Simulation summary

With PBE, we obtain for C_N in Ca2NH [P-3m1] (on 1 of 9 sublattice sites) a ΔE_sub of 3.9 eV.
Calculations on Ge_Sb (site 1 of 2) in Ga3AsSb2 [P3m1] (+3% biaxial strain in the (0001) plane (cubic {111}), 1 in 8 substituted) with PET-OMAD-S (machine-learned potential) yield a ΔE_sub of 0.6 eV.
Calculations on P substituting for Te (site 3 of 3) in Mg2Zn2SeTe3 [Pm] (under +2% of biaxial strain in the (001) plane ({0001} on the underlying hexagonal axes), 1 in 12) with PBEsol+D3 (remark: doubtful: it includes the strain energy of another functional's geometry) yield a ΔE_sub of 1.6 eV.
With PBE, we obtain for Sb_Te in WMoS3Te [P3m1] (on 1 of 4 sublattice sites) (remark: doubtful: it includes the strain energy of another functional's geometry) a ΔE_sub of 0.9 eV.
Calculations on Br_Se in NbWSe2Te2 [P-6m2] (on 1 of 8 sublattice sites) with PBE+D3(BJ) yield a ΔE_sub of 0.9 eV.
With PBE, we obtain for Zn substituting for Fe in LaFeSi [P4/nmm] (1 in 8) (remark: doubtful: it includes the strain energy of another functional's geometry) a ΔE_sub of 0.5 eV.
Calculations on In substituting for Sn in ZrSnTe4 [P-3m1] (1 in 4) with r2SCAN (remark: doubtful: it includes the strain energy of another functional's geometry) yield a ΔE_sub of -0.2 eV.
With PET-MAD-S 1.6 (machine-learned potential), we obtain for Ga_Mo in TaMoS2Te2 [P-6m2] (on 1 of 4 sublattice sites) (remark: doubtful: it includes the strain energy of another functional's geometry) a ΔE_sub of 3.1 eV.
Calculations on Sb_Se in AgTlSe [Pnma] (on 1 of 8 sublattice sites) with MACE-MPA-0 (machine-learned potential) (remark: doubtful: it relaxed to a cell whose proportions differ from the given one's by over 8%) yield a ΔE_sub of 1.2 eV.
With SevenNet-l3i5 (machine-learned potential), we obtain for F_O in HfO2 [P42/nmc] (on 1 of 16 sublattice sites) a ΔE_sub of 0.6 eV.
Calculations on Cr_Mo in WMoS2Se2 [P-6m2] (on 1 of 4 sublattice sites) with r²SCAN+rVV10 (remark: doubtful: it includes the strain energy of another functional's geometry) yield a ΔE_sub of 1.4 eV.
With PBEsol, we obtain for Al_Sn in SnSi2Ge3 [P3m1] (on 1 of 4 sublattice sites) a ΔE_sub of 0.1 eV.